Calculated properties

Sc2PdZn5 [No. 11] | DFT (r2SCAN) | electronic density of states near the Fermi level (within about 0.4 eV): 0.431 states/eV per atom
VWCr2 [P4/mmm] | HISS | electronic density of states near the Fermi level (within about 0.4 eV): 0.482 states/eV per atom